Simulation summary

[r2SCAN] a-InGaZnO4 (low density, 5.24 g/cc), O atom (bonded to 2 In, 1 Ga and 1 Zn; 2.82 Å from the defect) at interstitial H (charge +1; as a hydroxyl; nearest metals Ga at 2.5 Å, Zn at 2.7 Å, In at 2.9 Å, Ga at 3.0 Å and In at 3.0 Å) (remark: such values missed their lab check; a learned potential made the glass): ¹⁷O quadrupole coupling constant (C_Q) = 2.47 MHz, ηQ = 0.54